Simulation summary

With r²SCAN, we obtain for an In atom (with a share of the trapped electrons; neighbours O at 2.32, 2.38 and 2.38 Å; nearest metal In at 3.21 Å; 2.25 Å from the defect) at an O vacancy holding one H (charge -1; as H on metal; the missing O was bonded to 2 In and 1 Ga; nearest metals Ga at 1.8 Å, In at 2.2 Å, In at 2.2 Å, Ga at 3.4 Å and In at 3.5 Å) in In-Ga-Zn oxide (amorphous, 2:3:1 metal atomic ratio) (remark: such values missed their lab check, which had only other elements; a learned potential made the glass; it may ionize in a larger cell; metals trap two of the electrons, and in HSE06 such forms are almost never as stable as charge +1; includes a lasting rearrangement of the glass) a nuclear quadrupole interaction constant C_Q(¹¹⁵In) of -220 MHz and an electric-field-gradient (EFG) asymmetry η of 0.28.
With PBEsol + Boltzmann transport, we obtain for Al-terminated C15 Al2Sc(111) with a flat, clean surface (cut with its top layer 1.64 Å above the next (Sc) layer, primitive surface cell) (remark: the same calculation in r2SCAN missed its lab check on pure metals) a non-specularity 1 − p of electron scattering (0 if specular) of 0.498, a Δρ·d per surface, thick-film limit of 13.28 μΩ cm nm, a fraction of drift momentum lost in electron scattering, 1 - p, before relaxation (0 if specular) of 0.493 and a dρ/d(1/t) per surface in the thick-film limit for specularity parameter p = 0 of 26.65 μΩ cm nm.
Calculations on the gas-phase reaction TeMeI → TeMe + I with PBE0-D3(BJ) (remark: spin-orbit coupling is treated only roughly) yield a bond dissociation energy at 298 K (as an enthalpy) of 169.9 kJ mol⁻¹ and a ΔS of reaction at T = 298 K and p = 1 bar of 110 J/(mol K).
With HISS, we obtain for a substitutional Pb impurity at the Si site in beta-silicon nitride (space group P63/m, No. 176) (total spin moment of 0 μB in the 0 charge state and 1 μB in the -1 charge state) (remark: one charge is never the lowest (negative U); such barriers missed their lab check, and real ones can be far lower) a ΔE_b for electron capture, q = 0 (classical, from potential energy curves along the configuration coordinate) of 0.24 eV and an E_b (Marcus), electron capture, q = 0 of 0.19 eV.
Calculations on a Ga atom (bonded to 4 O at 1.81 to 1.86 Å) in In-Ga-Zn oxide (amorphous, 4:2:3 metal atomic ratio) (defect-free, melt-quenched sample 2) with r²SCAN (remark: such values missed their lab check; a learned potential made the glass) yield a ⁷¹Ga quadrupole coupling constant (C_Q) of -14.1 MHz and an electric-field-gradient (EFG) asymmetry η of 0.76.
Calculations on the aqueous reaction HOCl + Si(OH)2(GeH3)2 → HCl + Si(OH)2(GeH3)(OGeH3) (undissociated molecules at 1 mol/L in pure water, no explicit solvent) with LC-ωPBE-D3(BJ)/SMD//B3LYP-D4 (remark: checked against only a few measurements) yield a free-energy change ΔG from reactants to products at 25 °C of -382.6 kJ mol⁻¹.
Calculations on the gas-phase reaction GeEt2 → GeHEt + C2H4 with ωB97M(2)//PBE0-D3(BJ) (remark: not checked against measurements; the saddle lies below the separated products) yield a ΔH‡_298K for a single step of 71.2 kJ mol⁻¹.
With HSE06 on r²SCAN geometries, we obtain for an In atom (bonded to 5 O; to 6 O without the defect; 2.82 Å from the defect) at an O vacancy (charge +2; the missing O was bonded to 1 In and 2 Ga; nearest metals Ga at 1.7 Å, Ga at 2.1 Å, In at 2.8 Å, Zn at 3.0 Å and Ga at 3.4 Å) in amorphous In-Ga-Zn oxide (In:Ga:Zn = 1:4:1) (remark: such values missed their lab check, which had only other elements; a learned potential made the glass) a nuclear quadrupole interaction constant C_Q(¹¹⁵In) of -277 MHz.
With ωB97M-V without VV10//ωB97X-D3(BJ), we obtain for gaseous BOF (name: fluorooxoboron) a molecular dipole moment of 2.19 D.
Calculations on O-vacancy defect near the interface of an amorphous Al2O3 film on amorphous InGa3Zn2O8 (layer: amorphous Al2O3, distance from interface 1: 4.2 Å, bonded atoms: 4 Al, Fermi level: VBM of a-InGa3Zn2O8, reference: O2 molecules) with HSE06 (remark: one site in one model; not checked against measurements) yield an E_form(q = +1) of 3.36 eV and an E_form(q = 0) of 6.63 eV.
With r²SCAN+rVV10, we obtain for tetragonal (P42/nmc) HfO2 co-doped with Y on 6.25% and Gd on 6.25% of the cation sites, with compensating vacancies on 3.12% of the O sites (zero pressure, one Hf28Y2Gd2O62 SQS) (remark: the tetragonal cell is distorted, and is tetragonal only on average) a Q_Bader(Y), mean of 2.26 e, a Q_Bader(Hf), mean of 2.73 e, a Q_Bader(Gd), mean of 2.23 e and a Q_Bader(O), mean of -1.38 e.
With HSE06 on r²SCAN+rVV10 geometries, we obtain for centrosymmetric orthorhombic (Pbcn) ZrO2 with Sn dopants on 25% of the metal sites (zero pressure, one Zr24Sn8O64 SQS) (remark: not checked against measurements) a top of the occupied states relative to that of the polar Pca2_1 phase, anion-aligned of -0.27 eV and a ΔE_C relative to the polar Pca21 phase (aligned at the anions) of 0.22 eV.
With ωB97X-D3(BJ), we obtain for the entrance-channel complex of the gas-phase WCl5 + Si(OH)(OSiH3)3 → W(OH)Cl4 + SiCl(OSiH3)3 reaction (doublet; second reactant: a molecular model of a lone silanol; surface modeled: silica) a W–Cl distance (bond broken in the reaction) of 2.34 Å, a W–Cl Mayer BO (bond cleaved in the reaction) of 0.95, a Si–O distance (bond broken in the reaction) of 1.69 Å, a Si–O Mayer BO (bond cleaved in the reaction) of 0.95, a r(W–O) for the bond made in the reaction of 2.18 Å and a W-O MBO (bond formed on reaction) of 0.39.
Calculations on an adlayer of acac on Ru/Si-terminated CsCl-type RuSi(110) (1.7 nm² cell, acac: acetylacetonate) with r²SCAN+rVV10//rev-vdW-DF2 (remark: not checked against measurements) yield a mean formation energy per adsorbate at 0.6 per nm², referenced to CH4(g), H2O(g) and H2(g) of 5.15 eV, a mean formation energy per adsorbate at 1.2 per nm², referenced to CH4(g), H2O(g) and H2(g) of 5.10 eV, a mean formation energy per adsorbate at 1.8 per nm², referenced to CH4(g), H2O(g) and H2(g) of 5.17 eV, a mean formation energy per adsorbate at 2.4 per nm², referenced to CH4(g), H2O(g) and H2(g) of 5.17 eV, a mean formation energy per adsorbate at 2.9 per nm², referenced to CH4(g), H2O(g) and H2(g) of 5.24 eV and a mean formation energy per adsorbate at 3.5 per nm², referenced to CH4(g), H2O(g) and H2(g) of 5.48 eV.
Calculations on the reaction Mo(NH3)F2* → Mo(NH2)F2* + H* on Mo/N-terminated β-Mo2N(001) with optB88-vdW//rev-vdW-DF2 (remark: this method puts whole depositions too far uphill) yield a reaction energy E_rxn, non-interacting separate adsorbates of -0.45 eV.
Calculations on the reaction Rh(CH3CH(CH2)CH3)F3* → Rh(CH3CH(CH2)CH3)F2* + F* on Al/Rh-terminated RhAl(110) with rev-vdW-DF2 yield a Rh-F bond length in the transition state (breaking bond) of 3.47 Å, a transition-state imaginary-mode wavenumber with immobile slab atoms, sign dropped of 82 cm^-1, a q_ads(TS), net Bader charge of -2.07 e and a zero-point energy correction to the forward activation energy of -0.02 eV.
With PBEsol ΔSCF on r²SCAN+rVV10 geometries, we obtain for an S atom (bonded to 3 Si of the surface) of adsorbed atomic S on bare CoSi2(111), ending in a Si-Co-Si trilayer (coverage 0.91 per nm²) (remark: not checked against measurements; a bond of the surface opens) a ΔE_B(S 2p3/2) relative to S bound to 2 H in H2S(g), with the adsorbate-free work function φ added to the Fermi-referenced E_B of -3.21 eV.
With r²SCAN, we obtain for the Σ75 (3 -4 0)/(2 -11 10) asymmetric GB (52.2°) of CsCl-type NiAl with Ni occupying Al sites (minimum-energy configuration among those tested, 1.63 antisite atoms/nm²) (remark: not checked against measurements; may depend on the cell's size) a per-antisite average segregation energy relative to a bulk NiAl substitutional site (negative values favour segregation) of -0.83 eV.
Calculations on the reaction Hf* + 4 F* + 3 HBr(g) → HfFBr3(g) + 3 HF(g) at the added Hf atom (originally bonded to 6 F) on HfF4(100) surface with one added formula unit of HfF4 (simulation cell with a 1.52 nm² cross-section parallel to the surface) with RPBE//r²SCAN+rVV10 (remark: r2SCAN+rVV10 missed its lab check on which materials etch) yield an overall ΔE per removed atom of 0.56 eV.
With r²SCAN+rVV10, we obtain for the etch step (*Si)SiF3 → *SiF + SiF2(g) (SiF2 leaving; once the site has reacted with 2 HF) on mono-H-terminated Si(111), one H per top-layer Si (simulation cell with a 1.15 nm² cross-section parallel to the surface) (remark: not checked against measurements) a ΔE_rxn (to adsorbed products) of 1.78 eV.
Calculations on a free-standing (011) film of 8 cation layers cut from monoclinic (P21/c) Hf0.5Zr0.5O2 (Hf and Zr in alternate planes, with 2 × (O replaced by 2 F) on each face per 38 Å² cell) with r²SCAN+rVV10 (remark: not checked against measurements) yield a ⟨d_M–O⟩ for surface μ_3-O of 2.08 Å and a mean QTAIM charge of surface O with 3 nearest-neighbour cations of -1.30 e.
With HSE06 on r²SCAN geometries, we obtain for an O atom (bonded to 1 In and 3 Zn; 2.77 Å from the defect) at an O vacancy (charge 0; the missing O was bonded to 3 In and 1 Zn; nearest metals In at 2.0 Å, In at 2.0 Å, In at 2.7 Å, Zn at 2.7 Å and Zn at 2.9 Å) in amorphous indium zinc oxide with an atomic In:Zn ratio of 1:3 (remark: such values missed their lab check; a learned potential made the glass; it may ionize in a larger cell) a ¹⁷O C_Q of 3.12 MHz.
With ωB97M-V//ωB97X-D3(BJ), we obtain for gaseous InMe(OMe) (name: methoxo(methyl)indium) a ΔE for cation relaxation from the neutral equilibrium structure of -1.05 eV and an anion relaxation energy (E_relaxed − E_neutral geometry) of -0.32 eV.
Calculations on nitrogen atom adsorbed on the clean (110) facet of GaAs (0.74 adsorbates per nm²) with r²SCAN+rVV10 (remark: this method missed its lab check; a bond of the surface opens) yield an adsorption energy, negative when adsorption is favourable of -3.24 eV and an E_ads (vs. ½ N2) of 1.55 eV.